Computed values

Calculations on [NbOF(OH)3(H2O)]- in aqueous media (distorted octahedral, S = 0) with ωB97M-V/SMD//B3LYP-D4 with no outer waters yield a Nb-F bond order (Wiberg) of 0.54, a Nb–O(oxo) Wiberg bond order of 1.71, a WBI_min(Nb–OH) of 0.66, a highest Wiberg bond index (WBI) between Nb and a hydroxide ligand of 0.76 and a WBI for the Nb–O_water bond of 0.14.